{"compound": "orthorhombic Cu2CdSiS4", "space_group": "#31", "system": "single point on the r2SCAN geometry", "method": "HLE17", "calculated minimum vertical gap between the valence and conduction bands [eV]": 1.81, "experimental value": "band gap = 2.45 eV (orthorhombic)"}
{"compound": "foordite (tin niobate)", "system": "single point on the r2SCAN geometry", "method": "CAM-B3LYP", "calculated Eg [eV]": 5.35, "experimental value": "optical gap = 2.3 eV (powder, diffuse reflectance)"}